Compound & System & Functional & Remark & Result \\
\hline
amorphous multicomponent oxide with In, Ga and Zn cations in a mole ratio of 2:1:2 & interstitial H (charge 0; as H on metal; nearest metals Zn at 1.7 Å, Ga at 2.0 Å, In at 2.9 Å, In at 3.0 Å and Ga at 3.2 Å) & LAK on r2SCAN geometries & not checked against measurements; a learned potential made the glass; the structure isn't a minimum in HSE06; this form is never the stable one in HSE06 & standard deviation of the whole ESR pattern from In, Ga and H hyperfine splittings 15.5 mT; standard deviation of the whole ESR pattern from In, Ga and H hyperfine splittings (without the nucleus that adds most) 7.5 mT; participation ratio of the spin (as a share of a cell of about 160 atoms) 0.044 \\
amorphous multicomponent oxide with In, Ga and Zn cations in a mole ratio of 1:1:2 & O vacancy (charge +1; the missing O was bonded to 2 In and 2 Zn; nearest metals Zn at 1.8 Å, In at 2.2 Å, In at 2.5 Å, Zn at 2.6 Å and Ga at 3.3 Å) & r2SCAN & not checked against measurements; a learned potential made the glass; this form is never the stable one in HSE06 & standard deviation of the whole ESR pattern from In, Ga and H hyperfine splittings 136.5 mT; standard deviation of the whole ESR pattern from In, Ga and H hyperfine splittings (without the nucleus that adds most) 43.1 mT; participation ratio of the spin (as a share of a cell of about 160 atoms) 0.081 \\
amorphous InGaZnO4 & O vacancy (charge +1; the missing O was bonded to 3 In and 1 Ga; nearest metals In at 2.1 Å, In at 2.3 Å, Ga at 2.3 Å, In at 2.5 Å and Ga at 3.4 Å) & r2SCAN & not checked against measurements; a learned potential made the glass; it may ionize in a larger cell; this form is never the stable one in HSE06 & standard deviation of the whole ESR pattern from In, Ga and H hyperfine splittings 181.5 mT; standard deviation of the whole ESR pattern from In, Ga and H hyperfine splittings (without the nucleus that adds most) 119.1 mT; participation ratio of the spin (as a share of a cell of about 170 atoms) 0.213 \\
amorphous Ga-Zn mixed oxide with a molar Ga-to-Zn ratio of 2:1 & O vacancy (charge +1; the missing O was bonded to 3 Ga; nearest metals Ga at 1.6 Å, Ga at 1.9 Å, Ga at 2.1 Å, Zn at 3.2 Å and Ga at 3.2 Å) & r2SCAN & not checked against measurements; a learned potential made the glass; this form is never the stable one in HSE06 & standard deviation of the whole ESR pattern from In, Ga and H hyperfine splittings 77.1 mT; standard deviation of the whole ESR pattern from In, Ga and H hyperfine splittings (without the nucleus that adds most) 53.0 mT; participation ratio of the spin (as a share of a cell of about 170 atoms) 0.045 \\
amorphous multicomponent oxide with In, Ga and Zn cations in a mole ratio of 1:1:4 & O vacancy (charge +1; the missing O was bonded to 1 In, 1 Ga and 1 Zn; nearest metals Ga at 1.7 Å, In at 2.1 Å, Zn at 2.4 Å, In at 3.5 Å and In at 3.5 Å) & LAK on r2SCAN geometries & not checked against measurements; a learned potential made the glass; it may ionize in a larger cell; this form is never the stable one in HSE06 & standard deviation of the whole ESR pattern from In, Ga and H hyperfine splittings 88.3 mT; standard deviation of the whole ESR pattern from In, Ga and H hyperfine splittings (without the nucleus that adds most) 53.0 mT; participation ratio of the spin (as a share of a cell of about 160 atoms) 0.053 \\
amorphous In-Ga mixed oxide with a molar In-to-Ga ratio of 1:1 & interstitial H (charge 0; as a hydroxyl; nearest metals Ga at 2.4 Å, Ga at 2.6 Å, In at 2.7 Å, In at 2.8 Å and Ga at 2.8 Å) & HSE06 on r2SCAN geometries & not checked against measurements; a learned potential made the glass; this form is never the stable one in HSE06 & standard deviation of the whole ESR pattern from In, Ga and H hyperfine splittings 499.0 mT; standard deviation of the whole ESR pattern from In, Ga and H hyperfine splittings (without the nucleus that adds most) 43.7 mT; participation ratio of the spin (as a share of a cell of about 180 atoms) 0.026 \\
amorphous multicomponent oxide with In, Ga and Zn cations in a mole ratio of 2:1:1 & O vacancy (charge +1; the missing O was bonded to 3 In; nearest metals In at 1.8 Å, In at 2.1 Å, In at 2.3 Å, In at 3.1 Å and Ga at 3.3 Å) & HSE06 on r2SCAN geometries & not checked against measurements; a learned potential made the glass; it may ionize in a larger cell; this form is never the stable one in HSE06 & standard deviation of the whole ESR pattern from In, Ga and H hyperfine splittings 366.8 mT; standard deviation of the whole ESR pattern from In, Ga and H hyperfine splittings (without the nucleus that adds most) 85.3 mT; participation ratio of the spin (as a share of a cell of about 170 atoms) 0.051 \\
amorphous In-Ga oxide (In:Ga = 2:1) & O vacancy (charge +1; the missing O was bonded to 4 In; nearest metals In at 2.1 Å, In at 2.2 Å, In at 2.3 Å, In at 2.7 Å and Ga at 3.6 Å) & LAK on r2SCAN geometries & not checked against measurements; a learned potential made the glass; this form is never the stable one in HSE06 & standard deviation of the whole ESR pattern from In, Ga and H hyperfine splittings 227.6 mT; standard deviation of the whole ESR pattern from In, Ga and H hyperfine splittings (without the nucleus that adds most) 112.3 mT; participation ratio of the spin (as a share of a cell of about 180 atoms) 0.055 \\
amorphous Ga-Zn mixed oxide with a molar Ga-to-Zn ratio of 1:1 & O vacancy holding two H (charge +1; as two H on metals; the missing O was bonded to 2 Ga and 1 Zn; nearest metals Ga at 2.0 Å, Zn at 2.0 Å, Ga at 2.4 Å, Zn at 3.1 Å and Ga at 3.2 Å) & r2SCAN & not checked against measurements; a learned potential made the glass; the structure isn't a minimum in HSE06; this form is never the stable one in HSE06 & standard deviation of the whole ESR pattern from In, Ga and H hyperfine splittings 13.7 mT; standard deviation of the whole ESR pattern from In, Ga and H hyperfine splittings (without the nucleus that adds most) 8.6 mT; participation ratio of the spin (as a share of a cell of about 160 atoms) 0.050 \\
amorphous In-Ga-Zn oxide (In:Ga:Zn = 1:3:2) & O vacancy (charge +1; the missing O was bonded to 2 In, 1 Ga and 1 Zn; nearest metals In at 2.1 Å, Zn at 2.2 Å, In at 2.4 Å, Ga at 3.0 Å and Zn at 3.1 Å) & r2SCAN & not checked against measurements; a learned potential made the glass; this form is never the stable one in HSE06 & standard deviation of the whole ESR pattern from In, Ga and H hyperfine splittings 250.1 mT; standard deviation of the whole ESR pattern from In, Ga and H hyperfine splittings (without the nucleus that adds most) 24.3 mT; participation ratio of the spin (as a share of a cell of about 170 atoms) 0.064 \\
amorphous In-Ga mixed oxide with a molar In-to-Ga ratio of 1:2 & O vacancy holding one H (charge 0; as H on metal; the missing O was bonded to 1 In and 3 Ga; nearest metals Ga at 2.1 Å, In at 2.1 Å, Ga at 2.3 Å, Ga at 2.4 Å and Ga at 3.3 Å) & HSE06 on r2SCAN geometries & not checked against measurements; a learned potential made the glass; this form is never the stable one in HSE06 & standard deviation of the whole ESR pattern from In, Ga and H hyperfine splittings 724.3 mT; standard deviation of the whole ESR pattern from In, Ga and H hyperfine splittings (without the nucleus that adds most) 29.7 mT; participation ratio of the spin (as a share of a cell of about 180 atoms) 0.024 \\
amorphous Ga-Zn oxide (Ga:Zn = 1:5) & interstitial H (charge 0; as H on metal; nearest metals Zn at 1.8 Å, Zn at 1.8 Å, Zn at 2.6 Å, Zn at 2.7 Å and Zn at 3.1 Å) & HSE06 on r2SCAN geometries & not checked against measurements; a learned potential made the glass; the structure isn't a minimum in HSE06; this form is never the stable one in HSE06 & standard deviation of the whole ESR pattern from In, Ga and H hyperfine splittings 14.2 mT; standard deviation of the whole ESR pattern from In, Ga and H hyperfine splittings (without the nucleus that adds most) 0.7 mT; participation ratio of the spin (as a share of a cell of about 150 atoms) 0.049 \\
amorphous multicomponent oxide with In, Ga and Zn cations in a mole ratio of 1:4:1 & interstitial H (charge 0; as H on metal; nearest metals Zn at 1.7 Å, Ga at 2.1 Å, Ga at 2.6 Å, Ga at 2.7 Å and Ga at 3.1 Å) & HSE06 on r2SCAN geometries & not checked against measurements; a learned potential made the glass; this form is never the stable one in HSE06 & standard deviation of the whole ESR pattern from In, Ga and H hyperfine splittings 19.5 mT; standard deviation of the whole ESR pattern from In, Ga and H hyperfine splittings (without the nucleus that adds most) 4.4 mT; participation ratio of the spin (as a share of a cell of about 170 atoms) 0.030 \\
amorphous multicomponent oxide with In, Ga and Zn cations in a mole ratio of 3:1:1 & O vacancy (charge +1; the missing O was bonded to 3 In and 1 Zn; nearest metals In at 2.1 Å, In at 2.3 Å, Zn at 2.6 Å, In at 2.7 Å and Zn at 2.9 Å) & r2SCAN & not checked against measurements; a learned potential made the glass; it may ionize in a larger cell; this form is never the stable one in HSE06 & standard deviation of the whole ESR pattern from In, Ga and H hyperfine splittings 184.4 mT; standard deviation of the whole ESR pattern from In, Ga and H hyperfine splittings (without the nucleus that adds most) 116.8 mT; participation ratio of the spin (as a share of a cell of about 170 atoms) 0.170 \\
amorphous multicomponent oxide with In, Ga and Zn cations in a mole ratio of 3:2:1 & O vacancy holding one H (charge 0; as H on metal; the missing O was bonded to 2 In, 1 Ga and 1 Zn; nearest metals Ga at 1.9 Å, In at 2.4 Å, Zn at 2.5 Å, In at 2.6 Å and In at 3.6 Å) & r2SCAN & not checked against measurements; a learned potential made the glass; it may ionize in a larger cell; this form is never the stable one in HSE06 & standard deviation of the whole ESR pattern from In, Ga and H hyperfine splittings 525.6 mT; standard deviation of the whole ESR pattern from In, Ga and H hyperfine splittings (without the nucleus that adds most) 12.2 mT; participation ratio of the spin (as a share of a cell of about 170 atoms) 0.030 \\
amorphous multicomponent oxide with In, Ga and Zn cations in a mole ratio of 3:1:2 & interstitial H (charge 0; as H on metal; nearest metals Zn at 1.8 Å, In at 2.3 Å, In at 2.8 Å, Zn at 3.0 Å and Ga at 3.1 Å) & r2SCAN & not checked against measurements; a learned potential made the glass; the structure isn't a minimum in HSE06; this form is never the stable one in HSE06 & standard deviation of the whole ESR pattern from In, Ga and H hyperfine splittings 24.7 mT; standard deviation of the whole ESR pattern from In, Ga and H hyperfine splittings (without the nucleus that adds most) 16.6 mT; participation ratio of the spin (as a share of a cell of about 170 atoms) 0.028 \\
amorphous multicomponent oxide with In, Ga and Zn cations in a mole ratio of 2:3:1 & O vacancy (charge +1; the missing O was bonded to 2 In, 1 Ga and 1 Zn; nearest metals Zn at 1.6 Å, In at 1.9 Å, In at 2.4 Å, Ga at 2.6 Å and Ga at 3.7 Å) & r2SCAN & not checked against measurements; a learned potential made the glass; it may ionize in a larger cell; this form is never the stable one in HSE06 & standard deviation of the whole ESR pattern from In, Ga and H hyperfine splittings 555.3 mT; standard deviation of the whole ESR pattern from In, Ga and H hyperfine splittings (without the nucleus that adds most) 20.6 mT; participation ratio of the spin (as a share of a cell of about 170 atoms) 0.038 \\
amorphous Ga-Zn mixed oxide with a molar Ga-to-Zn ratio of 5:1 & O vacancy (charge +1; the missing O was bonded to 3 Ga; nearest metals Ga at 2.0 Å, Ga at 2.4 Å, Ga at 2.5 Å, Ga at 3.1 Å and Zn at 3.5 Å) & HSE06 on r2SCAN geometries & not checked against measurements; a learned potential made the glass; this form is never the stable one in HSE06 & standard deviation of the whole ESR pattern from In, Ga and H hyperfine splittings 157.4 mT; standard deviation of the whole ESR pattern from In, Ga and H hyperfine splittings (without the nucleus that adds most) 5.2 mT; participation ratio of the spin (as a share of a cell of about 170 atoms) 0.019 \\
amorphous In-Ga-Zn oxide (In:Ga:Zn = 1:2:1) & interstitial H (charge 0; as H on metal; nearest metals Zn at 1.6 Å, Ga at 2.6 Å, Zn at 3.2 Å, Ga at 3.4 Å and In at 3.4 Å) & LAK on r2SCAN geometries & not checked against measurements; a learned potential made the glass; the structure isn't a minimum in HSE06; this form is never the stable one in HSE06 & standard deviation of the whole ESR pattern from In, Ga and H hyperfine splittings 13.8 mT; standard deviation of the whole ESR pattern from In, Ga and H hyperfine splittings (without the nucleus that adds most) 2.7 mT; participation ratio of the spin (as a share of a cell of about 170 atoms) 0.028 \\
amorphous Ga-Zn oxide (Ga:Zn = 1:2) & O vacancy (charge +1; the missing O was bonded to 2 Ga and 2 Zn; nearest metals Ga at 1.7 Å, Zn at 2.4 Å, Zn at 2.7 Å, Ga at 2.9 Å and Zn at 3.3 Å) & HSE06 on r2SCAN geometries & not checked against measurements; a learned potential made the glass; it may ionize in a larger cell; this form is never the stable one in HSE06 & standard deviation of the whole ESR pattern from In, Ga and H hyperfine splittings 151.0 mT; standard deviation of the whole ESR pattern from In, Ga and H hyperfine splittings (without the nucleus that adds most) 1.4 mT; participation ratio of the spin (as a share of a cell of about 160 atoms) 0.021 \\
amorphous In-Ga mixed oxide with a molar In-to-Ga ratio of 1:5 & O vacancy (charge +1; the missing O was bonded to 1 In and 2 Ga; nearest metals Ga at 1.5 Å, Ga at 2.0 Å, In at 2.5 Å, Ga at 3.3 Å and Ga at 3.6 Å) & LAK on r2SCAN geometries & not checked against measurements; a learned potential made the glass; this form is never the stable one in HSE06 & standard deviation of the whole ESR pattern from In, Ga and H hyperfine splittings 55.7 mT; standard deviation of the whole ESR pattern from In, Ga and H hyperfine splittings (without the nucleus that adds most) 25.6 mT; participation ratio of the spin (as a share of a cell of about 180 atoms) 0.043 \\
am-Ga$_2$O$_3$ & O vacancy (charge +1; the missing O was bonded to 2 Ga; nearest metals Ga at 1.7 Å, Ga at 1.9 Å, Ga at 3.0 Å, Ga at 3.5 Å and Ga at 3.6 Å) & r2SCAN & not checked against measurements; a learned potential made the glass; this form is never the stable one in HSE06 & standard deviation of the whole ESR pattern from In, Ga and H hyperfine splittings 117.9 mT; standard deviation of the whole ESR pattern from In, Ga and H hyperfine splittings (without the nucleus that adds most) 5.7 mT; participation ratio of the spin (as a share of a cell of about 180 atoms) 0.025 \\
amorphous multicomponent oxide with In, Ga and Zn cations in a mole ratio of 5:1:6 & O vacancy (charge +1; the missing O was bonded to 1 In, 1 Ga and 2 Zn; nearest metals Ga at 1.6 Å, In at 2.1 Å, Zn at 2.2 Å, Zn at 2.9 Å and Zn at 2.9 Å) & LAK on r2SCAN geometries & not checked against measurements; a learned potential made the glass; it may ionize in a larger cell; this form is never the stable one in HSE06 & standard deviation of the whole ESR pattern from In, Ga and H hyperfine splittings 134.2 mT; standard deviation of the whole ESR pattern from In, Ga and H hyperfine splittings (without the nucleus that adds most) 31.5 mT; participation ratio of the spin (as a share of a cell of about 160 atoms) 0.062 \\
amorphous In-Zn mixed oxide with a molar In-to-Zn ratio of 1:3 & O vacancy (charge +1; the missing O was bonded to 2 In and 2 Zn; nearest metals In at 1.8 Å, In at 2.3 Å, Zn at 2.5 Å, Zn at 2.9 Å and Zn at 2.9 Å) & r2SCAN & not checked against measurements; a learned potential made the glass; it may ionize in a larger cell; this form is never the stable one in HSE06 & standard deviation of the whole ESR pattern from In, Ga and H hyperfine splittings 262.6 mT; standard deviation of the whole ESR pattern from In, Ga and H hyperfine splittings (without the nucleus that adds most) 50.5 mT; participation ratio of the spin (as a share of a cell of about 150 atoms) 0.059 \\